Simulation summary

| crystal | case | method | remark | result |
|---|---|---|---|---|
| a-HfO2 with an OH site density of 6.7 sites/nm² | reaction O-[C2H6ClSi]* + Hf(NMe2)4 → O-Hf(NMe2)3* + [C2H6ClSi]NMe2 (Hf(NMe2)4 = tetrakis(dimethylamido)hafnium) at a full inhibitor layer of dichlorodimethylsilane (bound by SiMe2Cl2 + H* → SiC2H6Cl* + HCl; 3.3 per nm²), 1.19 nm² cell | rev-vdW-DF2//r²SCAN+rVV10 | not checked against measurements; a higher saddle may lie on the way; an unconfirmed saddle; one patch of a glass that a learned potential made | ΔE_TS (vs. separated reactants) 0.94 eV; energy barrier with respect to the adsorbed state 1.50 eV |
| methylated amorphous SiO2 with 2.8 Si-CH3/nm² and 1.4 OH/nm² (model of SiOCH) | dicarbonyl(cyclopentadienyl)cobalt adsorbed on a full inhibitor layer of acetic acid (bound by AcOH + OH* → C2H3O2* + H2O; 0.7 per nm²), 1.45 nm² cell | transition-state theory on HSE06-D3(BJ)//r²SCAN+rVV10 | not checked against measurements; one patch of a glass that a learned potential made; the slab may have a lower form; with estimated vibrations | Arrhenius desorption activation energy of the intact molecule at 250 °C 0.65 eV; log10[k_des,mol (s⁻¹)] at 150 °C 9.4; log10[k_des,mol (s⁻¹)] at 250 °C 10.9; log10[k_des,mol (s⁻¹)] at 350 °C 11.9 |
| Ru(0001) at full monolayer H* coverage on fcc sites | reaction MoF6 → MoF5* + F*, 1.01 nm² cell, gas at 10 Pa | transition-state theory on rev-vdW-DF2//r²SCAN+rVV10 | this method missed its lab check on sticking probabilities; a structure isn't fully relaxed; another reaction may be faster; the product can fall back, so it assumes a further step that takes 1 s; the saddle may be that of another motion | log10 of the net rate per site in s⁻¹ at 150 °C, ignoring competing reactions -25.8; log10 of the net rate per site in s⁻¹ at 250 °C, ignoring competing reactions -22.9; log10 of the net rate per site in s⁻¹ at 350 °C, ignoring competing reactions -20.8; log10 of the net rate per site in s⁻¹ at 450 °C, ignoring competing reactions -19.3 |
| bare TiN(100) | reaction [C4H9S]* + AlH3(NMe3) → H* + [C4H9S]AlH2(NMe3) (AlH3(NMe3) = trihydrido(trimethylamine)aluminium) at a full inhibitor layer of butanethiol (bound by BuSH → C4H9S* + ½ H2; 5.6 per nm²), 1.78 nm² cell, gas at 10 Pa | transition-state theory on optB88-vdW//r²SCAN+rVV10 | not checked against measurements; a higher saddle may lie on the way; from a constrained structure, not a true saddle; other bonds change too; the reference layer relaxed to a lower form; the top is only an upper limit; the top may be a constrained point on the way into the layer; with estimated vibrations | log10 of the net rate per site in s⁻¹ at 150 °C, ignoring competing reactions -20.4; log10 of the net rate per site in s⁻¹ at 250 °C, ignoring competing reactions -16.5; log10 of the net rate per site in s⁻¹ at 350 °C, ignoring competing reactions -13.8 |
| bare W(110) | H2O adsorbed on a full inhibitor layer of benzenethiol (bound by PhSH → C6H5S* + ½ H2; 2.0 per nm²), 1.48 nm² cell | rev-vdW-DF2//r²SCAN+rVV10 | r2SCAN+rVV10 missed its lab check on layers' densities and losses | molecular adsorption energy (negative if bound) -0.27 eV |
| bare Cu(111) | reaction [C6H6N]* + NiCp2 → C5H5* + [C6H6N]Ni(C5H5) (NiCp2 = bis(cyclopentadienyl)nickel) at a full inhibitor layer of aniline (bound by aniline → C6H6N* + ½ H2; 5.4 per nm²), 1.48 nm² cell, gas at 10 Pa | transition-state theory on r²SCAN+rVV10 | not checked against measurements; a surface atom is drawn up, over an unknown barrier; from a constrained structure, not a true saddle; with estimated vibrations | log10(A / s⁻¹) for the reaction from the adsorbed state at 250 °C 13.1; decadic logarithm of the rate coefficient in s⁻¹ for reaction out of the adsorbed state at 250 °C -17.4 |